D03 Fe₃Al, compare: structure
functional: PBEsol against the same structure relaxed again
energy in PBEsol above the lower structure in its try's report: 18 meV per atom